DFT results

gas-phase dissociative ionization e⁻ + In(NMe3) → In + NMe3⁺ + 2 e⁻; PBE0-D3(BJ)//ωB97X-D3(BJ) (remark: not checked against measurements); thermochemical threshold energy at 0 K: 7.98 eV
an isolated pair of neutral H and Ti atoms, lowest electronic state found, classical scattering by the repulsive part of the potential, by centre-of-mass energy; scalar-relativistic CCSD(T) (remark: not checked against measurements; less sure, as one determinant describes the pair poorly); momentum-transfer cross section (at 100 eV): 0.797 Å²; momentum-transfer cross section (at 300 eV): 0.355 Å²; momentum-transfer cross section (at 1000 eV): 0.110 Å²; momentum-transfer cross section (at 3000 eV): 0.0296 Å²
gas-phase dissociative ionization e⁻ + Rh(Me-amd)(C2H4) → Rh(C2H4)⁺ + Me-amd + 2 e⁻, Me-amd: N,N'-dimethylacetamidinato; PBE0-D3(BJ)//ωB97X-D3(BJ) (remark: not checked against measurements); thermochemical threshold energy at 0 K: 10.12 eV
reaction Ti(CH3CH(CH3)O)2* → Ti(CH3CH(CH3)O)* + CH3CH(CH3)O* on Al-terminated γ-TiAl(110); harmonic transition-state theory on r2SCAN+rVV10//rev-vdW-DF2 (remark: the same calculation in rev-vdW-DF2 missed its lab check on barriers; the energy of spin polarization is rev-vdW-DF2's; the slab's lower magnetic state isn't used); log10 of the forward rate constant in s⁻¹ (200 °C): -2.1; log10 of the forward rate constant in s⁻¹ (300 °C): 0.6; log10 of the forward rate constant in s⁻¹ (400 °C): 2.5; log10 of the backward rate constant in s⁻¹ (300 °C, per site at unit coverages): 8.4
Y3Os8B6 (Fmmm, no. 69), structure optimized with r2SCAN, axes chosen so that c > b > a; LAK + Boltzmann transport with a constant relaxation time (remark: the same calculation in r2SCAN missed its lab check on Hall coefficients for a constant mean free path); ordinary weak-field Hall coefficient at 295 K (negative if electron-like) (field along a): 3.99 ×10⁻¹⁰ m³/C; ordinary weak-field Hall coefficient at 295 K (negative if electron-like) (field along b): 8.08 ×10⁻¹⁰ m³/C; ordinary weak-field Hall coefficient at 295 K (negative if electron-like) (field along c): -3.26 ×10⁻¹⁰ m³/C; ordinary weak-field Hall coefficient at 295 K (negative if electron-like) (averaged over directions): 2.94 ×10⁻¹⁰ m³/C
amorphous In-Ga-Zn-O (In:Ga:Zn = 1:4:1), H atom (of a hydroxyl; nearest O at 0.976 and 2.06 Å; its O has Ga at 1.97 Å (which has 5 O), Ga at 2.03 Å (5 O)) at interstitial H (charge +1; as a hydroxyl; nearest metals Ga at 2.5 Å, Ga at 2.5 Å, Ga at 2.7 Å, Ga at 2.7 Å and Ga at 2.8 Å); HSE06 on r2SCAN geometries (remark: such values missed their lab check, which had only other elements; a learned potential made the glass); quadrupole coupling C_Q of ²H: 0.265 MHz; field-gradient asymmetry η: 0.03
the reaction 5 MoCl4(g) + 16 SiHCl3(g) → Mo5Si3(s) + 13 SiCl4(g) + 16 HCl(g); rev-vdW-DF2 (remark: this method missed its lab check, putting depositions too far uphill); electronic reaction energy: -3.65 eV; reaction free energy with each gas at 1 bar (200 °C): -6.83 eV; reaction free energy with each gas at 1 bar (300 °C): -7.45 eV; reaction free energy with each gas at 1 bar (400 °C): -8.07 eV
gas-phase dissociative ionization e⁻ + HfH(NMe2)2 → HfH(NMe2) + NMe2⁺ + 2 e⁻; r2SCAN-D4//ωB97X-D3(BJ) (remark: not checked against measurements; the spin-orbit correction may lower a closed shell slightly too much; a ground state's spin is unsure; the ion is taken intact, though it has a lower isomer); thermochemical threshold energy at 0 K: 12.66 eV
F–W pair (neutral atoms, isolated), lowest electronic state found, relative to the separated-atom limit; scalar-relativistic Hartree-Fock (remark: not checked against measurements); interaction energy (0.5 Å apart): 970.4 eV; interaction energy (0.6 Å apart): 527.4 eV; interaction energy (0.7 Å apart): 292.8 eV
reaction Ni(dmap)* + H* → Ni* + Hdmap* on Al/Ni-terminated NiAl(110), Hdmap: 1-dimethylamino-2-propanol, dmap: 1-dimethylamino-2-propoxide; RPBE//rev-vdW-DF2; activation barrier from the separately adsorbed reactants: 1.86 eV
β-Si3N4(0001) with 6.0 OH and 6.0 NH per nm², etch step (*N)2(*NH)Si(OH) + HF(g) → (*N)2(*NH)SiF + H2O(g) (HF replacing OH, with a neighbouring group of the surface as the proton's relay), 1.50 nm² cell; HSE06-D3(BJ)//r2SCAN+rVV10 (remark: r2SCAN+rVV10 missed its lab check on barriers; a higher saddle may lie on the way; the saddle covers only a later part of the step; the saddle covers only part of the step; the surface is metastable, as it has a lower form); reverse barrier (from the adsorbed products): 2.13 eV
standard-density a-SiO2 network prepared by the bond-switch technique, one He atom, at rest in the deepest energy well of a single cell, centered 3.21 Å from the closest atom of the undisturbed matrix, with a closest contact of 3.21 Å between He and O; r2SCAN+rVV10 (remark: the glass is a bond-switching model); harmonic wavenumber of the guest with the glass held still (highest mode): 70 cm-1
an extra Al atom in amorphous ZrSiO4, charge +3, Fermi level at mid-gap, mean over cells' lowest sites; PBEsol on r2SCAN geometries (remark: not checked against measurements; a learned potential made the glass); solution energy (against bulk Al): -3.69 eV; solution energy (against a free Al atom): -7.50 eV
an isolated pair of neutral Te and Hg atoms, lowest electronic state found; scalar-relativistic r2SCAN; highest occupied orbital energy (2.6 Å apart): -5.42 eV
amorphous InGaZnO4 of low density (5.53 g/cm³), In atom (bonded to 6 O; 3.42 Å from the defect) at interstitial H (charge -1; as a hydroxyl; nearest metals In at 2.6 Å, Ga at 2.6 Å, Ga at 3.1 Å, In at 3.3 Å and Ga at 3.4 Å); LAK on r2SCAN geometries (remark: such values missed their lab check, which had only other elements; a learned potential made the glass; metals trap two of the electrons, and in HSE06 such forms are almost never as stable as charge +1); quadrupole coupling C_Q of ¹¹⁵In: 190 MHz
wurtzite AlN co-doped with Zn (12.5% of cation sites) and Ge (12.5% of cation sites), fully relaxed, single Al36Zn6Ge6N48 SQS; r2SCAN+rVV10; mean Born effective charge of N (perpendicular to c): -2.54 e; mean Born effective charge of N (along c): -2.68 e
bare Ru(0001), bis(ethylcyclopentadienyl)ruthenium adsorbed on a full inhibitor layer of HCOOH (bound by HCOOH → CHO2* + ½ H2; 7.6 per nm²), 1.57 nm² cell; transition-state theory on rev-vdW-DF2//r2SCAN+rVV10 (remark: not checked against measurements; with estimated vibrations); Arrhenius activation energy of molecular desorption (250 °C): 0.65 eV; log10 of the rate constant of molecular desorption in s⁻¹ (150 °C): 10.5; log10 of the rate constant of molecular desorption in s⁻¹ (250 °C): 12.0; log10 of the rate constant of molecular desorption in s⁻¹ (350 °C): 13.0
monoclinic (P21/c) Hf0.5Zr0.5O2 with La on 18.8% of the cation sites and compensating vacancies on 4.69% of the O sites, stress-free, one quasi-random Hf13Zr13La6O61 cell; DFT-r2SCAN (remark: the monoclinic phase is strongly distorted); mean static permittivity (at fixed strain): 20.8; lowest principal static permittivity (at fixed strain): 17.8; middle principal static permittivity (at fixed strain): 21.1; highest principal static permittivity (at fixed strain): 23.4
gas-phase reaction Al(allyl)3 → Al(allyl)2 + allyl; r2SCAN-D4//PBE0-D3(BJ) (remark: not checked against measurements); bond dissociation enthalpy at 298 K: 228.7 kJ/mol
tetragonal polymorph of ZrO2 (P42/nmc) with 3.12% of its cation sites taken by Y and 3.12% by V, fully relaxed, single Zr30YVO64 SQS; DFT-HSE06 (remark: the same calculation in r2SCAN+rVV10 missed its lab check); mean static permittivity (at fixed strain): 43.8; lowest principal static permittivity (at fixed strain): 20.7; middle principal static permittivity (at fixed strain): 54.4; highest principal static permittivity (at fixed strain): 56.4
BF(OH2) → BF + H2O (gas phase); PBE0-D3(BJ)//ωB97X-D3(BJ) (remark: not checked against measurements; the neutral has a lower form); bond dissociation energy at 0 K: 0.06 eV
cyclo[CH2CH2CH2CH2CH2CH2]_ads → cyclo[CH2CH2CH2CH2CH2CH]_ads + H_ads at the rhodium (111) surface; harmonic transition-state theory on rev-vdW-DF2 (remark: this method missed its lab check on barriers); log10 of the forward rate constant in s⁻¹ (200 °C): 7.1; log10 of the forward rate constant in s⁻¹ (300 °C): 8.1; log10 of the forward rate constant in s⁻¹ (400 °C): 8.8; log10 of the backward rate constant in s⁻¹ (300 °C, per site at unit coverages): 8.0; log10 of the reaction probability per collision from the gas (300 °C): -0.8
gaseous Co(tBu-dad)2, from the crystal with space group P212121, 4 formula units per primitive cell; r2SCAN on an unrelaxed geometry taken from a crystal; energy of the S = 3/2 state relative to the S = 1/2 state: 53 kJ/mol; energy of the S = 5/2 state relative to the S = 1/2 state: 103 kJ/mol
AlN (P6_3mc, no. 186), I2 stacking fault on (0001), 2% biaxial compressive strain in the plane; HSE06 on r2SCAN geometries (remark: not checked against measurements); fault energy: 174 mJ/m²